DFT results

r2SCAN run on AlIr (space group Pm-3m, #221), unsupported (110) film with a thickness of 1.06 nm, made, 5 atomic layers thick, top surface covered by an ordered oxygen overlayer at 7.9 atoms nm⁻² finished: N(E_F) per atom of the conductor = 0.258 states/(eV atom)
r2SCAN ΔSCF on r2SCAN+rVV10 geometries run on bare Si(100), with buckled dimers (p(2×2)), C atom (bonded to H and 2 C, and to Si of the surface) of intact adsorbed CoCp(CO)2, coverage 0.85 per nm² (remark: not checked against measurements; partly dissociated, with a bond stretched by over 18%) finished: core-level C 1s binding-energy shift (relative to C bonded to H, 2 C and Co in gaseous CoCp(CO)2) = -1.48 eV, initial-state part of the C 1s shift (relative to C bonded to H, 2 C and Co in gaseous CoCp(CO)2) = 0.31 eV, final-state (screening) part of the C 1s shift (relative to C bonded to H, 2 C and Co in gaseous CoCp(CO)2) = -1.79 eV
PBEsol ΔSCF on r2SCAN+rVV10 geometries run on α-cristobalite SiO2(101) slab with 4.9 Si-bound CH3 per nm² of surface, C atom (in CO2; bonded to 2 O, and to C of the surface) of reacted CO2 (turned into C2H3O2 (with CH3 from the slab, on Si)), adsorbate coverage of 0.61 per nm² (remark: not checked against measurements; other products may be lower; less sure, as electrons probably drifted into a level that the hole pulls down) finished: C 1s core-level shift with respect to C bound to 2 O atoms in gaseous CO2 = -3.47 eV
transition-state theory on r2SCAN+rVV10 run on GeSe2 in the amorphous state, reaction Se-Se + HF → Se-F + H-Se of one molecule with one Se-Se bond, at one 2.31 Å bond picked as typical, with the attacked Se bonded to 1 Se and 1 Ge, and the leaving Se to 1 Se and 1 Ge at an angle of 100° to the bond (remark: not checked against measurements; a learned potential made the glass; the attacked bond doesn't fully break; no tunnelling or back reaction) finished: decadic logarithm of the kinetic prefactor in s⁻¹ with the zero-point vibrational term at 900 °C = 12.1
harmonic transition-state theory on r2SCAN+rVV10//rev-vdW-DF2 run on SiFCH3(ads) → CH3(ads) + SiF(ads) on δ-Ni2Si(100) with Ni termination, axes b < a < c (remark: the same calculation in rev-vdW-DF2 missed its lab check on barriers) finished: lg(k_fwd/s⁻¹) at 200 °C = 6.2, lg(k_fwd/s⁻¹) at 300 °C = 7.4, lg(k_fwd/s⁻¹) at 400 °C = 8.3, log10 of the backward rate constant in site⁻¹ s⁻¹ at 300 °C and unit coverages = 11.1
RPBE on rescaled rev-vdW-DF2 geometries run on migration of the H atom deeper into Mo at its (110) surface, weakest-bound H_ads of 8 per cell (14.3 atoms nm⁻²), starting in the first 2.15 Å below the surface and ending 2.15–4.3 Å below it, both at minimum-energy sites, coadsorbates staying on the surface (remark: not checked against measurements) finished: overall energy barrier without zero-point correction = 0.42 eV
HSE06-D3(BJ) on r2SCAN+rVV10 geometries run on a bilayer of α-In2Se3 (fourfold side down) on α-In2Se3 (fourfold side up) sliding from AcBbA BcCaB to AcBbA CaAbC stacking, sites lettered from the bottom, anions in capitals (remark: not checked against measurements; a layer's own planes slip at some shifts, so it may keep its form only by symmetry) finished: change in the vacuum-to-vacuum electric potential difference, top minus bottom = -2.6 mV, half the magnitude of the change in 2D out-of-plane polarization on switching = 0.012 pC/m
LAK ΔSCF on r2SCAN geometries run on amorphous In-Ga-Zn oxide (In:Ga:Zn = 1:1:2), Zn atom (neighbours O at 1.95, 1.97, 1.98 and 2.00 Å; nearest metal Zn at 2.64 Å), defect-free, quenched sample 6 (remark: not checked against measurements; a learned potential made the glass) finished: Zn 2p core-level binding energy shift relative to the Zn average in the defect-free film = -0.29 eV
CCSD(T)//ωB97X-D3(BJ) run on dissociative electron ionisation of isolated Ga(NH2) (products: Ga⁺, NH2, 2 e⁻) (remark: not checked against measurements) finished: reaction threshold energy from thermochemistry at 0 K = 9.67 eV
PBEsol on r2SCAN geometries run on CSi (space group F-43m, #216), PKA on the C sublattice, primary knock-on atom with 4 bonds to Si, initial kinetic energy 29.7 eV, directed along [-0.08 -1 -0.75], 33° from head-on with a bonded neighbor, aimed 0.5 Å wide of the C atom 3.0 Å ahead, one 184-atom simulation at 0 K (remark: not checked against measurements) finished: E_stored (relaxed defect configuration) = 5.76 eV
LAK on r2SCAN geometries run on a-Ga-Zn-O (cation ratio Ga:Zn = 1:5), O atom (bonded to 1 Ga and 2 Zn; 3.55 Å from the defect) at an O vacancy holding two H (charge 0; as two H on metals; the missing O was bonded to 2 Ga and 1 Zn; nearest metals Ga at 1.7 Å, Zn at 1.9 Å, Ga at 2.9 Å, Zn at 3.4 Å and Zn at 3.6 Å) (remark: such values missed their lab check; a learned potential made the glass; includes a lasting rearrangement of the glass) finished: ¹⁷O NMR quadrupolar coupling parameter C_Q = 3.74 MHz
PBEsol run on symmetric Ti3AlC(001)/a-HfO2/Ti3AlC(001) capacitor structure, interface ID: 2 (remark: one small model of the interface; the same calculation in HSE06 failed its lab check on electron barriers) finished: p-type SBH, E_F − E_VBM(oxide) = 3.40 eV
DD-RSH-CAM run on α-Ga2O3 (space group R-3c), interstitial Mo (remark: the guest may have taken a host atom's site; this charge state isn't settled) finished: closest molybdenum–oxygen distance, charge state +6 = 1.74 Å, closest molybdenum–oxygen distance, charge state +5 = 1.78 Å, closest molybdenum–oxygen distance, charge state +4 = 1.89 Å, closest molybdenum–oxygen distance, charge state +3 = 2.05 Å
transition-state theory on optB88-vdW//r2SCAN+rVV10 run on clean (110) facet of W, reaction C5H14NSi* + NH3 → SiMe3(NMe2) + NH2* at a full inhibitor layer of (dimethylamino)trimethylsilane (bound by SiMe3(NMe2) → SiC5H14N* + ½ H2; 2.0 per nm²), 1.48 nm² supercell, gas pressure 10 Pa (remark: r2SCAN+rVV10 missed its lab check on layers' densities and losses; includes a rearrangement of the surface) finished: Arrhenius activation energy at 250 °C, relative to the adsorbed state = 1.09 eV, log10 of the rate constant from the adsorbed state in s⁻¹ at 250 °C = 1.6
r2SCAN-D4//ωB97X-D3(BJ) run on gas-phase (CH2SiH3)2 fragmenting into SiH3CHCH2SiH3 and atomic hydrogen, parent molecule: 1,4-disilabutane (remark: not checked against measurements) finished: D_0 = 3.79 eV
r2SCAN+rVV10 run on O3≡Si• dangling bond near the SiO2/Si0.75Ge0.25(001) interface, with the Si0.75Ge0.25 pseudomorphically strained to Si, 3.6 Å into the amorphous SiO2 from interface 2, total charge 0, reaction: Si-H + HCl → Si-Cl + H2 (remark: one path at one site in one model; not checked against measurements) finished: activation barrier in the forward direction = 1.56 eV, reverse reaction barrier = 2.08 eV, energy of reaction (final minus initial state) = -0.52 eV
harmonic transition-state theory on RPBE//rev-vdW-DF2 run on Co(CH2CHCH2)* + H* → Co* + CH3CHCH2* on CoAl(110) (mixed Al/Co termination) (remark: may include the slab's own magnetism; the program warned about an electronic state) finished: log10 of the backward rate constant in site⁻¹ s⁻¹ at 300 °C and unit coverages = 2.7
a collision-limit estimate on PBE0-D3(BJ) run on the gas-phase reaction BiCl2(OtBu) → BiCl2 + OtBu (remark: not checked against measurements) finished: log10 of the upper limit to the high-pressure-limit rate constant (s⁻¹) at 200 °C = -7.3, log10 of the upper limit to the high-pressure-limit rate constant (s⁻¹) at 300 °C = -2.7, log10 of the upper limit to the high-pressure-limit rate constant (s⁻¹) at 400 °C = 0.6
B2GP-PLYP-D3(BJ)//ωB97X-D3(BJ) run on gas-phase dissociative ionization e⁻ + GeCl3(NEtMe) → GeCl2(NEtMe) + Cl⁺ + 2 e⁻ (remark: not checked against measurements) finished: reaction threshold energy from thermochemistry at 0 K = 16.64 eV
r2SCAN run on amorphous In-Ga-Zn oxide (In:Ga:Zn = 2:1:1), O atom (bonded to 3 In; 3.49 Å from the defect) at an O vacancy (charge 0; the missing O was bonded to 2 In and 1 Ga; nearest metals In at 1.6 Å, In at 1.8 Å, In at 2.7 Å, Ga at 2.8 Å and Ga at 3.4 Å) (remark: such values missed their lab check; a learned potential made the glass) finished: ¹⁷O NMR quadrupolar coupling parameter C_Q = 4.28 MHz, quadrupolar asymmetry parameter η_Q = 0.29
ωB97M-V/SMD//B3LYP-D4 run on reaction of H3O⁺(aq) with the low-k SiOCH model cluster SiF3-CH3 that hydrolyzes the Si–C bond, 1 further explicit water, etchant at 1 mol/L, associative path (remark: this method missed its lab check; with so few waters the separated reactants lie too high, so the etchant seems too reactive) finished: Gibbs free energy barrier at 25 °C (largest rise from the reactants or any preceding minimum) = 202.7 kJ mol⁻¹, common logarithm of the transition-state theory (TST) rate per bond per second in 1 molar etchant at 25 °C = -22.7, Eyring log(k_2/M⁻¹ s⁻¹) per bond at 25 °C and infinite dilution = -22.7
PBEsol on r2SCAN+rVV10 geometries run on freestanding rutile-type SnO2 (P42/mnm) nanosheet with (101) faces and a thickness of 6 cation layers, surface excess of 1 O per 27 Å² on each side, as peroxo species (remark: not checked against measurements) finished: surface energy σ (mean of both faces, relative to the crystal and free O2 at 0 K) = 1.95 J/m^2, 0 K formation energy E_f relative to bulk rutile (P42/mnm) and O2(g) = 551.1 meV per cation, chemisorption energy per O from O2 as a peroxo species on the bare film (negative when favoured) = 0.665 eV, size of the vacuum-level shift from one face to the other = 0.00 eV
HSE06 ΔSCF on r2SCAN+rVV10 geometries run on hydroxylated m-ZrO2(-111) at a bridging OH coverage of 4.5 nm⁻², Cl atom (in Cl2HSi; bonded to Si) of reacted SiHCl3 (split into Cl2HSi (on O and Zr) and Cl (on Zr)), adsorbate coverage of 0.75 per nm² (remark: its lab check passed, but had no case like this; other products may be lower) finished: Cl 2p3/2 binding energy (referenced to the vacuum level of the adsorbate-free surface, calibrated to one measured line) = 203.13 eV
LC-ωPBE-D3(BJ)/SMD//B3LYP-D4 with no outer waters run on the aqueous half-reaction [VOF3(H2O)2] + H⁺ + e⁻ ⇌ [VF3(OH)(H2O)2] (remark: the same calculation in ωB97M-V/SMD missed its lab check; the method's mean absolute error on like measurements is 0.44 V) finished: standard electrode potential relative to the standard hydrogen electrode (SHE) = 0.89 V
r2SCAN run on a-Ga-Zn-O (cation ratio Ga:Zn = 1:1), O atom (bonded to 1 Ga and 3 Zn; 3.50 Å from the defect) at an O vacancy (charge +2; the missing O was bonded to 1 Ga and 3 Zn; nearest metals Zn at 2.0 Å, Zn at 2.3 Å, Zn at 2.5 Å, Ga at 3.2 Å and Ga at 3.2 Å) (remark: such values missed their lab check; a learned potential made the glass; includes a lasting rearrangement of the glass; the sign means little, as η is near 1) finished: ¹⁷O NMR quadrupolar coupling parameter C_Q = 1.17 MHz, quadrupolar asymmetry parameter η_Q = 0.94
rev-vdW-DF2 run on reaction Co(iPr-amd)* + H* → Co* + HiPr-amd* on Co(0001), HiPr-amd: N,N'-diisopropylacetamidine, iPr-amd: N,N'-diisopropylacetamidinate (remark: this method missed its lab check; the saddle is only one stage's, and another may be higher; DFT didn't follow the whole path) finished: E_act vs. separately adsorbed reactants = 1.57 eV
B2GP-PLYP-D3(BJ)//ωB97X-D3(BJ) run on gas-phase CHI3 fragmenting into CHI2 and atomic iodine (remark: not checked against measurements) finished: D_0 = 1.93 eV
optB88-vdW//rev-vdW-DF2 run on tmeda adsorbed on Si-terminated NiSi2(111), tmeda: tetramethylethylenediamine (remark: the same calculation in rev-vdW-DF2 missed its lab check) finished: adsorption energy, with more negative values meaning stronger binding = -1.59 eV, ΔE_form with CH4, NH3 and H2 gases as the energy reference = 4.12 eV
LDA run on SrZrO3 with the perovskite structure, coherent (001) layer, biaxial misfit strain u_m = +1%, single Pnma domain, pseudo-cubic axes ordered a ≤ b, strain-clamped response at 0 K (remark: not checked against measurements) finished: smallest principal component of the static permittivity tensor = 33.1, middle eigenvalue of ε_static = 33.3, largest principal static dielectric constant = 38.2
RPBE//rev-vdW-DF2 run on breakdown of SiH2OH already adsorbed on ruthenium (0001) into SiH2* and OH* (remark: a bond is so stretched that an adsorbate may be little more than its pieces; the barrier may be far too high, as the path may not begin at the reactant's lowest pose) finished: E_TS − E_IS, with the adsorbed reactant as initial state = 1.34 eV
PBE0-D3(BJ) run on the gas-phase reaction CH3CH(CH3)NCHCH3 → CH3CHCH2 + CH3CHNH (remark: the same calculation in ωB97M-V missed its lab check on main-group barriers) finished: ΔH‡(298 K), single step = 263.9 kJ mol⁻¹, activation entropy of an individual reaction step at 298 K and 1 bar = 3 J/(mol K)
DLPNO-CCSD(T)/CBS//B3LYP-D4 plus ωB97M-V/SMD solvation run on splitting of the SiF3-OB(OH)2 cluster (borosilicate glass model) at its Si-O linkage by F⁻ in aqueous medium, microsolvated by 3 extra waters, 1 mol/L etchant, associative route (remark: this method missed its lab check; no saddle was found, so a constrained structure stands in for it) finished: G(TS1) − G(separated reactants) for Si–F formation at 25 °C = 24.3 kJ mol⁻¹